DFT results

At the PBEsol ΔSCF on r²SCAN+rVV10 geometries level, a surface N atom (bonded to H and Si, and to Si of the adsorbate; accepting an H bond from N, donating an H bond to N; level with the adsorbate-free surface's top heavy atom) beside the adsorbed product of the step N-SiH(NMe2)2* + NH3 → N-SiH(NH2)(NMe2)* + HNMe2 (earlier: SiH(NMe2)3 binds at N-H and loses NMe2 as HNMe2) on (0001) surface of β-Si₃N₄ with NH₂ and NH coverages of 6.0 and 6.0 nm⁻² (coverage 0.67 per nm²) (remark: its lab check passed, but had no case like this; the product may have lower forms) shows a N 1s core-electron binding energy (CEBE) from the adsorbate-free substrate's vacuum level on a scale anchored to one measured line of 401.23 eV and a XPS chemical shift of N 1s from the substrate component of 0.68 eV.
According to PBEsol ΔSCF on r²SCAN+rVV10 geometries, an N atom (in C6H18HfN3; bonded to 2 H and Hf; accepting an H bond from O) of the adsorbed product of the step O-Hf(NEtMe)3* + NH3 → O-Hf(NH2)(NEtMe)2* + HNEtMe (earlier: Hf(NEtMe)4 binds at O-H and loses NEtMe as HNEtMe) on α-cristobalite SiO2(101) with 4.9 single silanols per nm² (coverage 0.61 per nm²) (remark: its lab check passed, but had no case like this; the product may have lower forms) has a N 1s core-electron binding energy (CEBE) from the adsorbate-free substrate's vacuum level on a scale anchored to one measured line of 403.48 eV.